Calculated properties

| formula | space group | case | method | remark | result |
|---|---|---|---|---|---|
| 4-layer WS2 with AbA BcB CbC AcA stacking | - | site letters run upward through the stack, cations lowercase and anions uppercase | r2SCAN+rVV10 | not checked against measurements | interlayer binding energy per interface 22.34 meV Å⁻²; change in electrostatic potential from the bottom vacuum to the top vacuum 0.0 mV; out-of-plane 2D polarization (positive upward) 0.000 pC/m |
| monoclinic HfO2(-111) hydroxylated to 2.3 bridged and 2.3 terminal OH groups/nm² | - | surface Hf atom (bonded to 6 O, and to I of the adsorbate; 1.5 Å below the adsorbate-free surface's top heavy atom) beside reacted HI (split into I (on Hf) and H (on O)), at a coverage of 0.76/nm² | HSE06 ΔSCF on r2SCAN+rVV10 geometries | its lab check passed, but had no case like this; its calibration, in a metal, may not carry over; other products may be lower; less sure for a transition metal in a compound | Hf 4f7/2 core-level binding energy (CLBE, from the surface's pre-adsorption vacuum level, aligned to one measured peak) 21.33 eV |
| a shorted capacitor of wurtzite Al0.67Sc0.33N (0001) between Al(111) electrodes | - | 8 cation planes thick, ordered alloy with zigzag chains of the rarer cation, fcc Al strained to fit the film, abrupt single-domain model, with 1/3 O added for each outermost cation at its top interface, polarized toward the top interface | RPBE on r2SCAN+rVV10 geometries | not checked against measurements; an electrode reconstructed; an electrode reconstructed in the reference capacitor | Δ(E_CBM − E_F) at the top interface relative to the stoichiometric termination -0.32 eV |
| amorphous InGaZnO4 | - | O atom (bonded to 1 In and 2 Ga; 2.32 Å from the defect) at interstitial H (charge +1; as a hydroxyl; nearest metals Ga at 2.4 Å, Zn at 2.5 Å, Zn at 2.7 Å, Zn at 2.8 Å and Ga at 3.0 Å) | DFT (r2SCAN) | such values missed their lab check; a learned potential made the glass | ¹⁷O quadrupolar coupling constant C_Q 5.37 MHz; asymmetry parameter of the nuclear quadrupole interaction 0.20 |
| product complex for HfCl4 + Si(OSiH3)3 → HfCl3 + SiCl(OSiH3)3 in the gas phase | - | doublet; second reactant: a molecular model of an E′ centre, which is a threefold Si with an unpaired electron; surface modeled: silica | PW6B95-D3(BJ)//ωB97X-D3(BJ) | not checked against measurements; strong spin-orbit coupling is left out | relative enthalpy ΔH at 298 K (isolated reactants taken as zero) -57.0 kJ mol⁻¹ |
| amorphous In-Ga-Zn-O (In:Ga:Zn = 2:1:2) | - | O atom (bonded to 2 In and 2 Zn; 3.24 Å from the defect) at an O vacancy holding one H (charge +1; as H on metal; the missing O was bonded to 3 In; nearest metals In at 2.1 Å, In at 2.1 Å, In at 2.6 Å, In at 3.3 Å and Zn at 3.5 Å) | DFT (r2SCAN) | such values missed their lab check; a learned potential made the glass | ¹⁷O quadrupolar coupling constant C_Q 3.43 MHz; asymmetry parameter of the nuclear quadrupole interaction 0.32 |
| a-Si3N4 surface bearing 4.3 NH2 groups and 4.3 NH groups per nm² | - | MoO2Cl2 adsorbed on a full inhibitor layer of 1,2,4-triazole (bound by triazole + NH2* → C2H2N3* + NH3; 3.4 per nm²), less one molecule per cell,, simulation cell cross-section 1.16 nm² | ωB97M-V//r2SCAN+rVV10 | not checked against measurements; one patch of a glass that a learned potential made; the slab has a lower form | molecular adsorption energy, E(surface + molecule) − E(surface) − E(molecule) -1.57 eV |
| quartz (SiO2) | P3221 | fluorine–arsenic defect pair (F_i–As_Si), lowest-energy configuration for each charge state | hybrid DFT (HSE06) | the supercell may bias an open shell's anisotropy; not checked against measurements | thermodynamic transition level ε(+1/0) relative to the valence band maximum at a hydrostatic volumetric strain of +1.5% 0.015 eV; thermodynamic transition level ε(+1/0) relative to the valence band maximum under -2% biaxial strain in the (001) plane 0.273 eV; (+1/0) charge transition level above the VBM at -1% strain under uniaxial stress along [100], most favorable defect orientation 0.125 eV; (+1/0) charge transition level above the VBM at +1% strain under uniaxial stress along [100], most favorable defect orientation 0.036 eV |
| N on O's site in a stack of monoclinic HfO2(010) between W(110) electrodes | - | mixed Hf/W site (1 Hf, 2 W), 1.5 Å from the electrode's outermost plane at interface 1, 9.4×10¹³ cm⁻² | hybrid DFT (HSE06) | one site in one model; the defect moves or rebonds away from this site | change in the electrode's Bader electron count caused by the defect -0.38; Q_Bader(N) -1.72 e |
| a-Al2O3 (7.2 OH/nm²) | - | reaction O-H* + SiH3Cl → O-SiH2Cl* + H2, simulation cell cross-section 1.11 nm² | r2SCAN+rVV10 | this method missed its lab check on barriers; a higher saddle may lie on the way; one patch of a glass that a learned potential made; other bonds change too; the slab has a lower form | transition-state level, with the zero of energy at the separated reactants 0.02 eV |
| wz-AlN:Zn,W with 25% Zn and 8.33% W as percentages of all cation sites | - | 0 GPa, Al32Zn12W4N48 quasirandom supercell, single configuration | DFT (LDA) | not checked against measurements | a-axis lattice constant 3.148 Å; c-axis length 5.041 Å |
| 3C-SiC | F-43m | Mo on Si's site, in the growth that favours it most, with chemical potentials relative to the elements of -0.3 eV for Mo and -0.57 eV for Si | r2SCAN with HSE06 band edges | the defect may not keep this charge in a larger cell; not checked against measurements | defect formation energy at the valence band maximum (q = -1) 6.53 eV |